DFT results

Task: estimate the r2SCAN with the gap of HSE06, with independent particles result for Bi2SeS2 (Pnma).
Answer: film's extinction coefficient k at 365 nm 2.61 and film's refractive index n at 365 nm 4.34

Q: What does r2SCAN with the gap of HSE06, with independent particles give for Sr3Mg2CdZn3Sb6 (Cm)?
A: The film's extinction coefficient k at 365 nm is 2.41 and the film's refractive index n at 365 nm is 4.04.